| crystal | space group | theory | remark | result |
|---|---|---|---|---|
| FeCoNi2B2 | Fmm2, #42 | GGA-PBEsol | - | net spin moment 0.4 μ_B/atom |
| CdHg3Te4 | P-43m, #215 | GGA-PBEsol | doubtful | isotropic shear modulus μ (Hill approximation) 11.15 GPa; isotropic Young's modulus in the Voigt–Reuss–Hill (VRH) scheme 30.71 GPa; VRH Poisson's ratio 0.378; longitudinal acoustic velocity (polycrystalline average) 2.774 km s⁻¹; polycrystalline transverse sound velocity 1.230 km s⁻¹; Debye temperature from elastic wave velocities 127.0 K |